MgZn2O3 (R3) | revTPSS | atomic volume 12 Å^3/atom